Calculated properties

AlGaInO₆Sc (Cm) | DFT (LDA) (remark: doubtful: the cell and its end members may not have kept one structure) | energy of mixing from InGaAl2O6 and InGaSc2O6 in the Cm structure 80.23 meV/atom